First-principles data

With ωB97M-V/C-PCM//B3LYP-D4, we obtain for the aqueous cleavage of the Sn-O bond of Sn(OH)3-OIn(OH)2(H2O) (a cluster model of an oxide of In, Ga, Zn or Sn, such as IGZO or ITO) by acid hydrolysis with H3O⁺ (3 more waters included explicitly, 1 mol dm⁻³ etchant, proceeds by hydrolysis) (remark: this method missed its lab check; includes the metal's uptake of water; the metal may hold too few waters; forms with a further bridge, which can be much lower, were left out) a ΔG(separated reactants → reactant complex) at 25 °C of -143.6 kJ/mol, a TS ΔG relative to infinitely separated reactants, Sn-O cleavage and H transfer, 25 °C of -90.0 kJ/mol and a Gibbs free energy of the product complex relative to the separated reactants at 25 °C of -105.5 kJ/mol.

With ωB97M-V/C-PCM//B3LYP-D4, we obtain for HF/H₃PO₄-induced Si–O scission in Si(OSiH₃)(OH)₂-OH (a cluster mimicking SiO₂) in aqueous medium (with 3 extra water molecules treated explicitly, 1 mol L⁻¹ preassembled etchant, via an associative pathway) (remark: this method missed its lab check) a ΔG(separated reactants → reactant complex) at 25 °C of 32.5 kJ/mol, a Gibbs free energy difference ΔG at 25 °C of transition state 1 (Si-F formation accompanied by H transfer) with respect to the sum of the isolated reactants of 64.7 kJ/mol, a Gibbs energy change from the separated reactants to the first intermediate (adduct) at 25 °C of 40.6 kJ/mol, a ΔG of TS2 vs. separated reactants (H transfer, 25 °C) of 44.9 kJ/mol, a second-intermediate free energy referenced to the free reactants (adduct, 25 °C) of 43.8 kJ/mol and a relative Gibbs energy of TS3 (Si-O scission, 25 °C, separated reactants = 0) of 55.1 kJ/mol.

With r2SCAN-D4/SMD//B3LYP-D4, we obtain for the oxidation of Si(OH)₃-H at the Si-H bond by aqueous H₂O₂ in the presence of HCl (stepwise oxidation by 1 molar preassociated etchant with 3 added explicit waters) (remark: this method missed its lab check) a ΔG(separated reactants → reactant complex) at 25 °C of 10.5 kJ/mol, a first transition-state Gibbs energy referenced to infinitely separated reactants (silicon–oxygen bond formation and 2 hydrogen transfers, 25 °C) of 56.4 kJ/mol, a Gibbs free energy change for forming the intermediate adduct from the separated reactants at 25 °C of 42.1 kJ/mol, a relative free energy of the second TS (reference: separated reactants), H–O bond forming as the Si–H and O–O bonds break, with 2 H transfers, 25 °C of 63.8 kJ/mol and a Gibbs free energy of the product complex relative to the separated reactants at 25 °C of -448.4 kJ/mol.

Calculations on the Si–O bond cleavage of SiH(CH₃)₂–OSiH₃ by HF in aqueous solution (cluster model of a silylated oxide or low-k dielectric film) (with 3 extra explicit water molecules and 1 M etchant, via an associative route) with ωB97M-V/C-PCM//B3LYP-D4 (remark: this method missed its lab check) yield a ΔG(separated reactants → reactant complex) at 25 °C of 31.3 kJ/mol, a Gibbs free energy change for forming the intermediate adduct from the separated reactants at 25 °C of 91.7 kJ/mol, a relative Gibbs energy of TS2 at 25 °C (Si-O cleavage and 2 H transfers, separated reactants set to zero) of 97.1 kJ/mol and a Gibbs free energy of the product complex relative to the separated reactants at 25 °C of 25.4 kJ/mol.

Calculations on the reaction of water with Ge(OH)₃-OSiH₃ (SiGe oxide cluster model) that breaks the Ge–O bond in aqueous solution (with 1 more explicit water, in pure H2O, adduct-forming associative path) with ωB97M-V/SMD//B3LYP-D4 (remark: this method missed its lab check) yield a ΔG(separated reactants → reactant complex) at 25 °C of 16.6 kJ/mol, a Gibbs free energy change for forming the intermediate adduct from the separated reactants at 25 °C of 30.4 kJ/mol, a relative Gibbs energy of TS2 at 25 °C (Ge-O cleavage and 2 H transfers, separated reactants set to zero) of 79.1 kJ/mol and a Gibbs free energy of the product complex relative to the separated reactants at 25 °C of 27.2 kJ/mol.

Calculations on the aqueous cleavage of the Ge-O bond of Ge(GeH3)3-OGeH3 (a cluster model of germanium's native oxide) by acid hydrolysis with H3O⁺ (with 3 extra explicit water molecules and 1 M etchant, via an associative route) with ωB97M-V/C-PCM//B3LYP-D4 (remark: this method missed its lab check) yield a ΔG(separated reactants → reactant complex) at 25 °C of 42.1 kJ/mol, a Gibbs free energy change for forming the intermediate adduct from the separated reactants at 25 °C of 27.6 kJ/mol, a ΔG(separated reactants → TS2) for Ge–O bond cleavage with transfer of hydrogen at 25 °C of 34.9 kJ/mol and a Gibbs free energy of the product complex relative to the separated reactants at 25 °C of 35.3 kJ/mol.

With r2SCAN-D4/SMD//B3LYP-D4, we obtain for the silicon nitride wet-etch step in which aqueous F⁻ with NH₄⁺ breaks the Si-N bond of the model cluster Si(NHSiH₃)F₂-NHSiH₃ (with 3 extra water molecules treated explicitly, 1 mol L⁻¹ preassembled etchant, via an associative pathway) (remark: this method missed its lab check) a ΔG(separated reactants → reactant complex) at 25 °C of 16.4 kJ/mol, a first transition-state free energy referenced to the reactants at infinite separation (silicon–fluorine bond formation, 25 °C) of 24.4 kJ/mol, a Gibbs energy change from the separated reactants to the first intermediate (adduct) at 25 °C of -13.5 kJ/mol, a ΔG of TS2 vs. separated reactants (H transfer, 25 °C) of 14.5 kJ/mol, a second-intermediate free energy referenced to the free reactants (adduct, 25 °C) of 7.2 kJ/mol and a relative Gibbs energy of the third transition state (Si-O bond formation, 25 °C, separated reactants = 0) of 40.7 kJ/mol.

With ωB97M-V/SMD//B3LYP-D4, we obtain for OH⁻-induced Si–O bond scission in Si(CH₃)(OH)₂–OSiH₃ (low-k OSG cluster model) in aqueous solution (with 2 extra explicit water molecules and 1 M etchant, via an associative route) (remark: this method missed its lab check) a ΔG(separated reactants → reactant complex) at 25 °C of -16.5 kJ/mol, a first transition-state free energy referenced to the reactants at infinite separation (silicon–oxygen bond formation, 25 °C) of 38.0 kJ/mol, a Gibbs free energy change for forming the intermediate adduct from the separated reactants at 25 °C of 16.3 kJ/mol, a ΔG‡(TS2) with respect to the separated reactants for Si–O bond scission at 25 °C of 26.1 kJ/mol and a Gibbs free energy of the product complex relative to the separated reactants at 25 °C of -23.2 kJ/mol.

With LC-ωPBE-D3(BJ)/SMD//B3LYP-D4, we obtain for the F⁻-mediated aqueous cleavage, with NH₄⁺, of the Si-Si bond of SiH₂-Si on a cage edge, in a ten-atom silicon cluster model capped with H mimicking a (100) face (with 3 extra water molecules treated explicitly, 1 mol L⁻¹ preassembled etchant, via an associative pathway) (remark: this method missed its lab check) a ΔG(separated reactants → reactant complex) at 25 °C of 24.5 kJ/mol, a first transition-state free energy referenced to the reactants at infinite separation (silicon–fluorine bond formation, 25 °C) of 60.6 kJ/mol, a Gibbs energy change from the separated reactants to the first intermediate (adduct) at 25 °C of 57.0 kJ/mol, a Gibbs free energy ΔG at 25 °C of the second transition state, in which the Si–Si bond breaks, referenced to infinitely separated reactants of 119.7 kJ/mol, a Gibbs energy of the 2nd intermediate with respect to the infinitely separated reactants at 25 °C (bond ruptured, new group attached to the centre) of 97.9 kJ/mol and a ΔG(TS3) vs. separated reactants (Si–O formation, H transfer, 25 °C) of 116.2 kJ/mol.

With r2SCAN-D4/SMD//B3LYP-D4, we obtain for Si–N bond scission by N(CH₃)₄⁺/OH⁻ in water for the Si(NH₂)(OH)₂-NH₂ cluster model of silicon nitride (with 3 extra water molecules treated explicitly, 1 mol L⁻¹ preassembled etchant, via an associative pathway) (remark: this method missed its lab check) a ΔG(separated reactants → reactant complex) at 25 °C of -11.9 kJ/mol, a Gibbs free energy difference ΔG at 25 °C of transition state 1 (Si-O formation accompanied by H transfer) with respect to the sum of the isolated reactants of 47.4 kJ/mol, a Gibbs energy change from the separated reactants to the first intermediate (adduct) at 25 °C of 17.0 kJ/mol, a ΔG of TS2 vs. separated reactants (H transfer, 25 °C) of 27.7 kJ/mol, a second-intermediate free energy referenced to the free reactants (adduct, 25 °C) of -3.9 kJ/mol and a ΔG(INT3, adduct) vs. separated reactants at 25 °C of -1.6 kJ/mol.

With ωB97M-V/C-PCM//B3LYP-D4, we obtain for the aqueous cleavage of the Si-O bond of Si(OH)3-OH by F⁻ (1 further explicit water, etchant at 1 mol/L, associative path) (remark: this method missed its lab check; with so few waters the separated reactants lie too high, so the etchant seems too reactive) a ΔG(separated reactants → reactant complex) at 25 °C of -17.3 kJ/mol, a first transition-state free energy referenced to the reactants at infinite separation (silicon–fluorine bond formation, 25 °C) of 4.1 kJ/mol, a Gibbs free energy change for forming the intermediate adduct from the separated reactants at 25 °C of -9.4 kJ/mol, a ΔG(separated reactants → TS2) for Si–O bond cleavage with transfer of hydrogen at 25 °C of 40.7 kJ/mol and a Gibbs free energy of the product complex relative to the separated reactants at 25 °C of -0.4 kJ/mol.

With LC-ωPBE-D3(BJ)/SMD//B3LYP-D4, we obtain for F⁻-induced Si–Si bond scission in the silicon model cluster SiH(SiH₃)₂–SiH₃ in water (with 2 extra explicit water molecules and 1 M etchant, via an associative route) (remark: this method missed its lab check) a ΔG(separated reactants → reactant complex) at 25 °C of 31.4 kJ/mol, a first transition-state free energy referenced to the reactants at infinite separation (silicon–fluorine bond formation, 25 °C) of 58.1 kJ/mol, a Gibbs energy change from the separated reactants to the first intermediate (adduct) at 25 °C of 54.0 kJ/mol, a Gibbs free energy ΔG at 25 °C of the second transition state, in which the Si–Si bond breaks, referenced to infinitely separated reactants of 118.7 kJ/mol, a Gibbs energy of the 2nd intermediate with respect to the infinitely separated reactants at 25 °C (bond ruptured, new group attached to the centre) of 104.8 kJ/mol and a ΔG(TS3) vs. separated reactants (Si–O formation, H transfer, 25 °C) of 114.7 kJ/mol.